Computed values

1. rutile SnO2 in P42/mnm, Al on Sn's site next to F on O's site, charge +1, spin 1/2, about Cs symmetry, nucleus: Al with 5 O at 1.85 to 2.04 Å, part of the defect, 2.04 Å from the atom with the most spin: r2SCAN on HSE06 geometries (remark: the isotropic part lacks core polarization) a<sub>iso</sub>(²⁷Al) -17.0 MHz, ²⁷Al dipolar hyperfine coupling b (A<sub>∥</sub> = a<sub>iso</sub> + 2b) 0.68 MHz
2. diamond (carbon), Al–N defect pair (AlC–NC), charge +1, spin 1/2, about Cs symmetry, nucleus: Al with 1 N at 1.76 Å and 3 C at 1.76 to 1.80 Å, part of the defect, 1.79 Å from the atom with the most spin: PBEsol on HSE06 geometries (remark: probably depends on the cell's size; the isotropic part lacks core polarization) a<sub>iso</sub>(²⁷Al) -10.9 MHz, ²⁷Al dipolar hyperfine coupling b (A<sub>∥</sub> = a<sub>iso</sub> + 2b) 16.1 MHz
3. AlN (aluminum nitride), Ga–vacancy defect pair (GaAl–VN), charge -2, spin 1/2, about Cs symmetry, nucleus: Al with 4 N at 1.88 to 1.91 Å, 3.32 Å from the atom with the most spin, mean of 2 alike: DD-PBE0 on HSE06 geometries (remark: the isotropic part lacks core polarization) a<sub>iso</sub>(²⁷Al) 15.6 MHz, ²⁷Al dipolar hyperfine coupling b (A<sub>∥</sub> = a<sub>iso</sub> + 2b) 1.05 MHz
4. sapphire (alumina), Cl–La defect pair (ClO–LaAl), charge 0, spin 1/2, about C1 symmetry, nucleus: Al with 5 O at 1.79 to 1.95 Å and 1 Cl at 2.25 Å, 3.4 Å from the atom with the most spin: DD-PBE0 on HSE06 geometries (remark: this charge is never the stable one; the isotropic part lacks core polarization) a<sub>iso</sub>(²⁷Al) 52.4 MHz, ²⁷Al dipolar hyperfine coupling b (A<sub>∥</sub> = a<sub>iso</sub> + 2b) 1.36 MHz
5. monoclinic zirconia in P2<sub>1</sub>/c, monoclinic, Al–H defect pair (Al<sub>Zr</sub>–H<sub>i</sub>), charge -1, spin 1/2, about C1 symmetry, nucleus: Al with 6 O at 1.88 to 2.10 Å, part of the defect, 4.25 Å from the atom with the most spin: r2SCAN on HSE06 geometries (remark: this charge is never the stable one; the isotropic part lacks core polarization) a<sub>iso</sub>(²⁷Al) 0.33 MHz, ²⁷Al dipolar hyperfine coupling b (A<sub>∥</sub> = a<sub>iso</sub> + 2b) 0.11 MHz
6. β-gallium oxide, Al–Li defect pair (AlGa–LiGa), charge -1, spin 1/2, on the Ga site with 4 O at a mean 1.84 Å and the Ga site with 6 O at a mean 2.00 Å, about C1 symmetry, nucleus: Al with 6 O at 1.78 to 2.05 Å, part of the defect, 4.31 Å from the atom with the most spin: DD-PBE0 on HSE06 geometries (remark: the isotropic part lacks core polarization) a<sub>iso</sub>(²⁷Al) -0.57 MHz, ²⁷Al dipolar hyperfine coupling b (A<sub>∥</sub> = a<sub>iso</sub> + 2b) 0.25 MHz
7. HfZrO4 in Pc, Al on Zr's site next to N on O's site, polar orthorhombic phase, Hf and Zr in alternate (001) planes, charge +1, spin 1/2, on the O site with 1 Hf and 2 Zr at a mean 2.11 Å, about C1 symmetry, nucleus: Al with 4 O at 1.81 to 2.01 Å and 1 N at 1.93 Å, part of the defect, 1.93 Å from the atom with the most spin: r2SCAN on HSE06 geometries (remark: the isotropic part lacks core polarization) a<sub>iso</sub>(²⁷Al) -35.5 MHz, ²⁷Al dipolar hyperfine coupling b (A<sub>∥</sub> = a<sub>iso</sub> + 2b) 0.65 MHz
8. ZnO (zinc oxide), Al–Cu defect pair (AlZn–CuZn), charge +1, spin 1/2, about Cs symmetry, nucleus: Al with 4 O at 1.77 to 1.79 Å, part of the defect, 3.28 Å from the atom with the most spin: PBEsol on HSE06 geometries (remark: the isotropic part lacks core polarization) a<sub>iso</sub>(²⁷Al) -1.36 MHz, ²⁷Al dipolar hyperfine coupling b (A<sub>∥</sub> = a<sub>iso</sub> + 2b) 0.47 MHz
9. quartz (silica) in P3<sub>2</sub>21, trigonal, Al–Sn defect pair (AlSi–SnSi), charge +1, spin 1, about C1 symmetry, nucleus: Al with 4 O at 1.67 to 1.81 Å, part of the defect, 1.81 Å from the atom with the most spin: PBEsol on HSE06 geometries (remark: HSE06, which gave the structure, may spread the hole too far; the isotropic part lacks core polarization) a<sub>iso</sub>(²⁷Al) -19.5 MHz, ²⁷Al dipolar hyperfine coupling b (A<sub>∥</sub> = a<sub>iso</sub> + 2b) -0.19 MHz